When Cu2ZrP2 (P-3m1) is calculated with HSE06 (remark: doubtful: it includes the strain energy of another functional's geometry), the heat of formation is -0.77 eV atom⁻¹.
When InCu3 (P-6m2) is calculated with PBEsol, the heat of formation is 0.23 eV atom⁻¹.
When LiAlSe2O8 (C2/m) is calculated with LDA (remark: doubtful: it includes the strain energy of another functional's geometry), the heat of formation is -1.59 eV atom⁻¹.
We ran rMS-RPBEl on Ba2NiPt2 (P-3m1) and found that its heat of formation is -0.43 eV atom⁻¹.
When BeMg3TeS3 (R3m) is calculated with r2SCAN, the heat of formation is -1.29 eV atom⁻¹.
When CaZn4O5 (C2/m) is calculated with MACE-MPA-0 (machine-learned potential), the heat of formation is -1.75 eV atom⁻¹.
When Cs2K2BeAs2 (R-3m) is calculated with HSE06, the heat of formation is -0.46 eV atom⁻¹.
We ran PBEsol on Ba2ZnSn (Fm-3m) and found that its heat of formation is -0.44 eV atom⁻¹.
We ran PBEsol on Mn2IrSn (F-43m) (remark: not the ground state) and found that its heat of formation is 0.08 eV atom⁻¹.
When Ti6RuAlC4 (P-6m2) is calculated with r2SCAN, the heat of formation is -0.88 eV atom⁻¹.
When Sr3AuN (Pm-3m) is calculated with r2SCAN+SOC, the heat of formation is -0.65 eV atom⁻¹.
When LaIr (P63/mmc) is calculated with r2SCAN, the heat of formation is -0.80 eV atom⁻¹.
We ran r2SCAN+D3(BJ)-ATM on CsIF6 (R-3) and found that its heat of formation is -2.11 eV atom⁻¹.
We ran MS-B86bl on CuSn2 (Fm-3m) and found that its heat of formation is -0.02 eV atom⁻¹.
When Cd5S2SeTe2 (I-4m2) is calculated with PET-OMat-S+D3(BJ) (machine-learned potential), the heat of formation is -0.50 eV atom⁻¹.
When ReB2-type ruthenium diboride (P63/mmc) is calculated with HSE06 (remark: doubtful: it includes the strain energy of another functional's geometry), the heat of formation is -0.35 eV atom⁻¹.
When KLiS (P63/mmc) is calculated with LDA, the heat of formation is -1.43 eV atom⁻¹.
When InAl4As2P3 (R3m) is calculated with HSE06, the heat of formation is -0.60 eV atom⁻¹.
When BaB2ZrS3O3 (P1) is calculated with r2SCAN, the heat of formation is -2.21 eV atom⁻¹.
We ran r2SCAN on WCu2 (P6/mmm) and found that its heat of formation is 0.40 eV atom⁻¹.
We ran r2SCAN+rVV10 on GaAlBiSb (Cc) and found that its heat of formation is -0.10 eV atom⁻¹.
When V5Cu (Cmmm) is calculated with HSE06 (remark: doubtful: it includes the strain energy of another functional's geometry), the heat of formation is 0.07 eV atom⁻¹.
When Pb2Ge3C (Imm2) is calculated with AM05, the heat of formation is 0.52 eV atom⁻¹.
When SrCaLa4In2N2 (I4/mmm) is calculated with BLYP, the heat of formation is -0.93 eV atom⁻¹.